Calculations on CoSeCl (P3m1) with r2SCAN+rVV10 shifted to the HSE06 gap yield a real part of the refractive index at 589 nm with the electric field perpendicular to c of 3.18 and a refractive index along the c axis at 589 nm of 2.60.
Calculations on orthorhombic ScIrGe (Pnma) with r2SCAN yield a V/N of 16.7 Å3/atom.
With r2SCAN+rVV10, we obtain for BaAg2ZrBr8 (P-1) an E above hull of 55 meV per atom, a cohesive energy E_c of 3.59 eV per atom and a calculated density of 4.80 g/cm3.
Calculations on monoclinic Zr2Ni2Ge (C2/c) with r2SCAN yield a spectral width of the hyperbolic regime of 0.00 eV and an average imaginary part of the interband relative permittivity (800–2500 nm) of 45.
Calculations on ZrNi6Ga (P4/mmm) with r2SCAN yield a DOS at E_F of 0.53 per eV per atom.
With r2SCAN, we obtain for cubic Co5MnS8 (F-43m) a magnetization M of 0.14 Bohr magnetons per atom.
Calculations on tetragonal NiPt6In (P4/mmm) with r2SCAN yield a d_NN(Ni–Pt) of 2.72 Å, a minimum Pt–Pt interatomic distance of 2.72 Å and a d_NN(Pt–In) of 2.79 Å.
With r2SCAN, we obtain for tetragonal Ba2AgOsO6 (I4/m) an Os spin moment magnitude (with SOC) of 0.38 μ_B.
With r2SCAN, we obtain for hexagonal Y4MnOS6 (P6_3mc) a d_NN(Y–O) of 2.24 Å, a d_NN(Mn–S) of 2.49 Å and a d_NN(Y–S) of 2.68 Å.
Calculations on monoclinic In3TiCl6 (P2_1/c) with r2SCAN+U+rVV10 yield a mean Bader effective charge Q_B of In of 0.80 e, a mean Bader effective charge Q_B of Ti of 1.91 e and a mean Bader effective charge Q_B of Cl of -0.72 e.
Calculations on InAlS2 (C2/m) with r2SCAN + SOC yield a spin-orbit-induced spin splitting in the valence band of 0.00 meV, a valence-band spin-splitting constant of 0.00 eV Å, a CB spin splitting of 0.00 meV and a SOC-induced spin-splitting parameter α (conduction band) of 0.00 eV Å.
Calculations on tetragonal W2FeRh9 (P4/mmm) with r2SCAN yield a Fe spin moment magnitude (with SOC) of 3.51 μ_B.
Calculations on orthorhombic NbW3Te6Se2 (Pmm2) with r2SCAN+rVV10 yield a 5p orbital population per Te atom (occupied states) of 4.1, a centroid of the occupied Te 5p PDOS (E_F = 0) of -2.96 eV, a 4p orbital population per Se atom (occupied states) of 4.3 and a centroid of the occupied Se 4p PDOS (E_F = 0) of -3.40 eV.
Calculations on cubic Mg3WO6 (Pa-3) with r2SCAN yield an average QTAIM atomic volume of Mg of 5.0 Å3, an average QTAIM atomic volume of W of 8.7 Å3 and an average QTAIM atomic volume of O of 15.4 Å3.
Calculations on tetragonal WRh9Ga2 (P4/mmm) with r2SCAN yield a σ_abs/V for a small spherical nanoparticle in water at λ = 400–700 nm of 8.7 μm²/μm³ and a σ_abs/V for a small spherical nanoparticle in water at λ = 700–1350 nm of 3.1 μm²/μm³.
With r2SCAN+U, we obtain for monoclinic NaPu2F9 (Cc) a d_NN(Pu–F) of 2.24 Å and a d_NN(Na–F) of 2.33 Å.